* Zr3AlS (Cmcm): HSE06 N(E) within ~0.4 eV of EF 0.494 states/eV per atom
* Ti6NbMoC4 (R3m): r2SCAN N(E) within ~0.4 eV of EF 0.685 states/eV per atom
* TaW6Mo (Cmmm): HSE06 N(E) within ~0.4 eV of EF 0.307 states/eV per atom
* ScZrIrAg (F-43m), neutral missing silver atom (v(Ag)), supercell of 32 atoms: HSE06 N(E) within ~0.4 eV of EF 0.561 states/eV per atom
* La5Si2Sb (Fmmm), neutral missing lanthanum atom (v(La)) (site 1 of 3), supercell of 32 atoms: r2SCAN+SOC (remark: doubtful: the cells may differ in a second way, such as a distortion that only some of them made, so their differences needn't come from the stated change) N(E) within ~0.4 eV of EF 1.083 states/eV per atom
* Ti3Sn (Pm-3m), lead-on-tin substitution (Pb(Sn)), 1 out of 8: r2SCAN+SOC N(E) within ~0.4 eV of EF 1.346 states/eV per atom
* La6In2NF (Fm-3m), germanium-on-indium substitution (Ge(In)), 1 out of 8: MS-PBEl N(E) within ~0.4 eV of EF 0.723 states/eV per atom
* hexagonal close-packed Ti, substitutional strontium impurity (Sr(Ti)), doped with 3.12% strontium: PBEsol N(E) within ~0.4 eV of EF 1.294 states/eV per atom